## strontium zirconium tin oxide Sr₂ZrSnO₆ [Fm3̄m]
DFT (r2SCAN) results
remark: doubtful: it includes the strain energy of another functional's geometry
E_f: -3.08 eV/atom

## B2 N1 P1 [Cm], biaxially strained by +1.5% in the (001) plane
MACE-MPA-0 (machine-learned potential) results
atomic volume: 9.0 Å3/atom

## ZrTaW4N6 [P3m1], +0.5% biaxial strain in the (0001) plane
MACE-MPA-0 (machine-learned potential) results
strain energy Es: 0.422 meV/atom
average in-plane stress (σxx + σyy)/2 (tensile > 0): 1.328 GPa

## As2 In4 P1 Sb1 [Pmm2], biaxially strained by -1.2% in the (001) plane
DFT-PBEsol results
calculated band gap: 0.00 eV

## TaNbW2 [C2/m], C2/m order with 44% unlike pairs
DFT-PBE results
N(E) within ~0.4 eV of EF: 0.718 states/eV per atom
ΔE vs. P2/m order: -3.344 meV/atom

## ScInO2Se [P2/m], at 20 GPa
DFT-PBEsol results
maximum first-shell Sc–neighbour separation r_max: 1.941 Å
relative change in volume ΔV/V0: -15.26 %

## Ge2 N8 Si3 Sn1 [Pm], ε_[001] = +1%, uniaxial
GLLB-SC results
calculated smallest direct gap: 4.033 eV

## MgMnSeTe [Pmm2]
hybrid DFT (HSE06) results
remark: not the ground state
calculated band gap: 2.04 eV